Computed values

Calculations on pyrochlore In$_{2}$Ir$_{2}$O$_{7}$ with DFT (PBEsol) yield a volume per atom of 11 Å³/atom.

With HISS, we obtain for orthorhombic CoGa$_{2}$(001) surface (Cmcm) (t$_{film}$ = 6.9 Å) a theoretical E$_{gap}$ of 0.0 eV.

With TPSS, we obtain for a neutral magnesium monovacancy in B4 magnesium selenide (36-atom supercell) a total spin moment per cell of 2 Bohr magnetons and a largest on-site spin moment of 0.247 Bohr magnetons.

Calculations on a substitutional cadmium impurity at the copper site (site 1 of 2) in tetragonal Al$_{2}$Cu$_{2}$IrNiTi$_{2}$ (P$\bar{4}$m2) (1-in-8 replacement) with DFT (r2SCAN) yield a substitutional energy of 1.4 eV.

Calculations on a substitutional niobium impurity at the tantalum site in tetragonal MnRh$_{6}$Ta (P4/mmm) (1-in-4 replacement) with PET-OMat-S (machine-learned potential) yield a substitutional energy of 0.3 eV.

With SevenNet-0 (machine-learned potential), we obtain for a substitutional gold impurity at the aluminum site in C54 Al$_{2}$Ru (1-in-16 replacement) a substitutional energy of 0.6 eV.

Calculations on a substitutional manganese impurity at the tin site in rhombohedral Sb$_{2}$SnTe$_{4}$ (R$\bar{3}$m) (1-in-4 replacement) with rVV10 yield a substitutional energy of 0.8 eV.

Calculations on Zr2TiGa2 (P4/mbm) with HISS yield a theoretical E$_{gap}$ of 0.0 eV.

With hybrid DFT (HSE06), we obtain for Y2Si2O7 (P21/m) a theoretical largest energy gap near the Fermi level of 7.091 eV and a theoretical gap between the highest occupied and lowest unoccupied levels of 7.091 eV.

With HISS, we obtain for Rh2O3(II)-type gallium sesquioxide(100) surface (t$_{film}$ = 11.0 Å) a theoretical smallest valence-to-conduction band gap at the same k-point of 5.114 eV. Measurements on bulk Ga2O3 (β, C2/m) find a smallest direct gap of 4.9 eV (ARPES).

With DFT (r2SCAN), we obtain for Cd substituting for Zn in Mg5Zn4 (I4/mmm) (1 in 12) an a-axis length of 8.791 Å, a c lattice constant of 4.250 Å, an average distance from the dopant site to its 12 nearest neighbors of 2.971 Å and a relative change in mean atomic volume of 1.691 %.

With hybrid DFT (HSE06), we obtain for tetragonal Ag$_{2}$AlTi$_{3}$ (P4/mmm) a spin polarization near the Fermi level of 8.90 % and a largest on-site spin moment of 1.016 Bohr magnetons.

Calculations on a neutral phosphorus monovacancy (site 4 of 6) in rhombohedral Ga$_{7}$P$_{6}$Sb (R3m) (42-atom supercell) with DFT (PBEsol) (remark: doubtful) yield a total spin moment per cell of 0.001 Bohr magnetons and a largest on-site spin moment of 0.000 Bohr magnetons.

Calculations on a substitutional indium impurity at the mercury site in triclinic Ga$_{2}$HgSe$_{3}$Te (P1) (1-in-5 replacement) with DFT (r2SCAN) yield an a-axis length of 5.936 Å, a lattice parameter b of 6.036 Å, a c lattice constant of 6.857 Å, an average distance from the dopant site to its 4 nearest neighbors of 2.745 Å and a relative change in mean atomic volume of 1.344 %.

Calculations on Al3BP4 (Cm) with DFT (PBEsol) yield a θ$_{D}$^el of 598.1 K.

Calculations on F substituting for O in LaRu4Cu3O12 (Im-3) (1 in 24) with HISS (remark: doubtful: the cells may differ in a second way, such as a distortion that only some of them made, so their differences needn't come from the stated change) yield a density of electronic states g(E) within roughly 0.4 eV on either side of the Fermi level of 0.199 states/eV per atom.

With EAM (force field), we obtain for monoclinic Ag$_{4}$Al$_{7}$ (C2/m) a volume per atom of 17 Å³/atom.

Calculations on a sheet of MgMn2O8 (P-3m1) (2 layers) with r2SCAN+rVV10 yield an EA of 6.8 eV.

Calculations on hexagonal Al$_{3}$Cu$_{3}$Ni$_{2}$ (P$\bar{6}$2m) with DFT (LDA) yield a density of electronic states g(E) within roughly 0.4 eV on either side of the Fermi level of 0.295 states/eV per atom.

With HSE03, we obtain for hexagonal C$_{2}$SeSnZr$_{4}$(11$\bar{2}$0) surface (P$\bar{6}$m2) (t$_{film}$ = 6.8 Å) (remark: doubtful: it includes the strain energy of another functional's geometry) a specific surface energy of 2.1 J/m².

With HISS, we obtain for a substitutional bromine impurity at the tellurium site (site 1 of 4) in trigonal MoSe$_{2}$TaTe$_{2}$ (P3m1) (1-in-12 replacement) (remark: doubtful) a total spin moment per cell of 4.96 Bohr magnetons and a largest on-site spin moment of 0.574 Bohr magnetons.

Calculations on a neutral gold-on-silver antisite (site 3 of 7) in trigonal Ag$_{7}$Au$_{3}$In$_{2}$ (P3m1) (48-atom supercell) with HSE12s yield a density of electronic states g(E) within roughly 0.4 eV on either side of the Fermi level of 0.280 states/eV per atom.

With DFT (PBEsol), we obtain for the (100) surface of Sr2SnSb2 (P4/mbm) (4.1 Å film) a density of electronic states g(E) within roughly 0.2 eV on either side of the Fermi level of 1.276 states/eV per atom.

Calculations on monoclinic CaMg$_{4}$O$_{6}$Sr (C2) with rigid-ion Morse (force field) yield a volume per atom of 12 Å³/atom.

With DFT (r2SCAN), we obtain for rhombohedral Ca$_{2}$Ga$_{2}$LaZn$_{2}$(11$\bar{2}$0) surface (R$\bar{3}$m) (t$_{film}$ = 8.8 Å) a specific surface energy of 1.0 J/m².

With hybrid DFT (HSE06), we obtain for a substitutional oxygen impurity at the fluorine site (site 2 of 3) in cryolite-type sodium hexafluoronickelate(III) (1-in-24 replacement) a relative change in mean atomic volume of 0.115 %.

With DFT (PBEsol), we obtain for Ba8LaYO10 (P4) a volume per atom of 19 Å³/atom.

With DFT (r2SCAN), we obtain for the neutral copper self-interstitial in orthorhombic Cu$_{10}$MgSr (Pmmm) (24-atom supercell) a greatest distance moved by any host atom of 2.382 Å.

Calculations on tetragonal S$_{4}$ScY$_{4}$(100) surface (I4/m) (t$_{film}$ = 8.4 Å) with hybrid DFT (HSE06) yield a density of electronic states g(E) within roughly 0.2 eV on either side of the Fermi level of 0.462 states/eV per atom.

Calculations on Bi substituting for Se in CdZn2SSe2 (I-4m2) (1 in 10) with DFT (LDA) yield a total spin moment per cell of 0.984 Bohr magnetons and a largest on-site spin moment of 0.401 Bohr magnetons.

With DFT (PBEsol), we obtain for the (100) surface of CdSnWO6 (P42nm) (9.7 Å film) a specific surface energy of 0.9 J/m².

With DFT (LDA), we obtain for half-Heusler RhSbTi(110) surface (F$\bar{4}$3m) (t$_{film}$ = 4.3 Å) an ionisation energy of 4.5 eV.